First-principles data

transition-state theory on rev-vdW-DF2//r2SCAN+rVV10 run on amorphous Si3N4 film surface with NH2 and NH site densities of 4.3 and 4.3 nm⁻², respectively, Mo(CO)6 adsorbed on a full inhibitor layer of methanesulfonic acid (bound by MeSO3H + NH2* → CH3SO3* + NH3; 3.4 per nm²), less one molecule per cell,, 1.16 nm² cell (remark: not checked against measurements; one patch of a glass that a learned potential made; the slab has a lower form; with estimated vibrations) finished: E_a(molecular desorption, 250 °C) in the Arrhenius rate law = 0.47 eV, common logarithm of k_des in s⁻¹ for the molecularly adsorbed species leaving intact at 150 °C = 10.8, common logarithm of k_des in s⁻¹ for the molecularly adsorbed species leaving intact at 250 °C = 11.9, common logarithm of k_des in s⁻¹ for the molecularly adsorbed species leaving intact at 350 °C = 12.6
transition-state theory on optB88-vdW//r2SCAN+rVV10 run on amorphous SiO2 with 4.1 OH per nm², MoCl5 adsorbed on a full inhibitor layer of trimethoxy(phenyl)silane (bound by SiPh(OMe)3 + H* → SiC8H11O2* + CH4O; 2.1 per nm²), 1.45 nm² cell (remark: not checked against measurements; one patch of a glass that a learned potential made; the slab has a lower form; with estimated vibrations) finished: E_a(molecular desorption, 400 °C) in the Arrhenius rate law = 0.72 eV, common logarithm of k_des in s⁻¹ for the molecularly adsorbed species leaving intact at 250 °C = 9.6, common logarithm of k_des in s⁻¹ for the molecularly adsorbed species leaving intact at 400 °C = 11.2, common logarithm of k_des in s⁻¹ for the molecularly adsorbed species leaving intact at 550 °C = 12.1
transition-state theory on rev-vdW-DF2//r2SCAN+rVV10 run on (110) face of tungsten with a half monolayer of atomic oxygen adsorbed in threefold hollow positions (2×1 periodicity), tetrakis(dimethylamido)hafnium adsorbed, 1.13 nm² cell (remark: not checked against measurements; the adsorbed molecule has a nearly broken bond) finished: E_a(molecular desorption, 250 °C) in the Arrhenius rate law = 2.31 eV, common logarithm of k_des in s⁻¹ for the molecularly adsorbed species leaving intact at 150 °C = -3.4, common logarithm of k_des in s⁻¹ for the molecularly adsorbed species leaving intact at 250 °C = 1.8, common logarithm of k_des in s⁻¹ for the molecularly adsorbed species leaving intact at 350 °C = 5.4, common logarithm of k_des in s⁻¹ for the molecularly adsorbed species leaving intact at 450 °C = 7.9
transition-state theory on r2SCAN+rVV10 run on clean Ru(0001), HfI4 adsorbed on a full inhibitor layer of trimethoxy(propyl)silane (bound by Si(nPr)(OMe)3 → SiC6H15O3* + ½ H2; 1.9 per nm²), less one molecule per cell,, 1.57 nm² cell (remark: not checked against measurements; with estimated vibrations) finished: E_a(molecular desorption, 250 °C) in the Arrhenius rate law = 5.12 eV, log10 A (s⁻¹), molecular desorption, 250 °C = 18.5, common logarithm of k_des in s⁻¹ for the molecularly adsorbed species leaving intact at 150 °C = -42.4, common logarithm of k_des in s⁻¹ for the molecularly adsorbed species leaving intact at 250 °C = -30.8, common logarithm of k_des in s⁻¹ for the molecularly adsorbed species leaving intact at 350 °C = -22.9
transition-state theory on optB88-vdW//r2SCAN+rVV10 run on amorphous Al2O3 with 7.2 OH per nm², MoO2Cl2 adsorbed on a full inhibitor layer of benzenethiol (bound by PhSH + OH* → C6H5S* + H2O; 2.7 per nm²), 1.11 nm² cell (remark: not checked against measurements; one patch of a glass that a learned potential made; the slab has a lower form; with estimated vibrations) finished: E_a(molecular desorption, 400 °C) in the Arrhenius rate law = 1.10 eV, common logarithm of k_des in s⁻¹ for the molecularly adsorbed species leaving intact at 250 °C = 6.6, common logarithm of k_des in s⁻¹ for the molecularly adsorbed species leaving intact at 400 °C = 9.0, common logarithm of k_des in s⁻¹ for the molecularly adsorbed species leaving intact at 550 °C = 10.5